{"formula": "P_Si–H complex near the Si(001)/SiO2 interface", "case": "located in Si, interface 1 at a distance of 3.7 Å", "xc": "TASK", "remark": "one site in one model; one charge is only metastable; its depth differs with its charge; the same calculation in HSE06 missed its lab check", "defect level (+1/0) above EV of silicon [eV]": -0.16}
{"formula": "interstitial oxygen near the interface between Si4O5N2 and Si(001)", "case": "5.0 Å into the amorphous Si4O5N2 from interface 2, bonded to 1 N + 1 Si at charge 0, bonded to 2 Si at charge -2", "xc": "r2SCAN meta-GGA", "remark": "one site in one model; its depth differs with its charge; the same calculation in HSE06 missed its lab check", "defect level (0/-2) above EV of silicon [eV]": 0.18}
{"formula": "an N vacancy near the interface of Si3N4 on Si(111)", "case": "2.2 Å into the amorphous Si3N4 from interface 2, at a site bonded to 3 Si", "xc": "TASK", "remark": "one site in one model; the same calculation in HSE06 missed its lab check", "defect level (+1/-1) above EV of silicon [eV]": 0.05}
{"formula": "•Si≡Si3 defect near the HfSiO4/Si(001) interface", "case": "bottom interface Si(001)/HfSiO4, no. 2, 0.6 Å on the Si side", "xc": "TASK", "remark": "one site in one model; the same calculation in HSE06 failed its lab check", "defect level (0/-1) above EV of silicon [eV]": 0.57}